Computed values

## Na3TeH [P63/mmc, No. 194], Sb at the Te position, substitution level 1/6
HLE17 results
total magnetization of the cell: 1 μB
max. atomic spin moment m_s: 0.307 μB

## NaLiSiH6 [P312, No. 149], neutral antisite Na on the Si sublattice, 72-atom supercell
r²SCAN results
remark: doubtful: the moment doesn't fit the electron count, so bands are partly filled on this k-mesh
total magnetization of the cell: 0.556 μB
max. atomic spin moment m_s: 0.050 μB

## Heusler TiCu2Al, vanadium at the Ti position, 25% V doping
WC results
remark: doubtful
total magnetization of the cell: 1.83 μB

## BaSrCu2S2F2 [P4mm, No. 99], neutral F vacancy, 32-atom supercell
WC results
remark: doubtful: a missing or small moment may come from starting with too little spin, or none
total magnetization of the cell: 0.001 μB
max. atomic spin moment m_s: 0.000 μB

## Cd5B3O9F [Cm, No. 8], neutral Cd vacancy (next to 2 F and 4 O), 36-atom supercell
PBEsol results
total magnetization of the cell: 2 μB
max. atomic spin moment m_s: 0.150 μB

## thortveitite-type Lu2Si2O7, Cd at the Lu position, substitution level 1/6
vdW-DF-cx results
total magnetization of the cell: 0.999 μB
max. atomic spin moment m_s: 0.143 μB

## ScZr2In3 [Cmmm, No. 65], Ti at the Sc position, substitution level 1/6
r²SCAN results
remark: doubtful
total magnetization of the cell: 4.596 μB

## RbCdIrCl6 [P312, No. 149], neutral F at an interstitial site, 27-atom supercell
PBEsol results
total magnetization of the cell: 1 μB
max. atomic spin moment m_s: 0.200 μB

## KBrF4 [I4/mcm, No. 140], neutral F self-interstitial, 24-atom supercell
LDA results
total magnetization of the cell: 1 μB
max. atomic spin moment m_s: 0.303 μB

## ZrS3 [P21/m, No. 11], Al at the Zr position, substitution level 1/8
PBEsol results
total magnetization of the cell: 1 μB
max. atomic spin moment m_s: 0.241 μB

## L21 FeCo2Ga, Na at the Fe position, substitution level 1/8
PBEsol results
total magnetization of the cell: 33.42 μB
max. atomic spin moment m_s: 2.762 μB

## 2H-SnS2 [P-3m1, No. 164], Be at the Sn position, substitution level 1/9
r²SCAN results
remark: doubtful: the moment doesn't fit the electron count, so bands are partly filled on this k-mesh
total magnetization of the cell: 1.479 μB
max. atomic spin moment m_s: 0.185 μB